Calculated properties

rutile TiO2 in P42/mnm, Pd on Ti's site, charge -2, spin 1, about D2h symmetry, nucleus: Ti with 6 O at 1.86 to 2.03 Å, 3.53 Å from the atom with the most spin, mean of 4 alike by HSE06 (remark: hardly checked against measurements for such a metal; the orbital term is left out, and may be large) → axial ⁴⁷Ti hyperfine coupling b (A∥ = a + 2b) 0.25 MHz
hafnium dioxide in Pca2₁, Ti–vacancy complex (Ti_{Hf}–V_{O}), charge -1, spin 1/2, on the O site with 4 Hf at a mean 2.18 Å, about C1 symmetry, nucleus: Ti with 6 O at 1.99 to 2.56 Å, part of the defect and with the most spin by HSE06 (remark: transition-metal guests' couplings missed their lab check; the electron may be partly the host's own; the orbital term is left out, and may be large) → axial ⁴⁷Ti hyperfine coupling b (A∥ = a + 2b) 15.8 MHz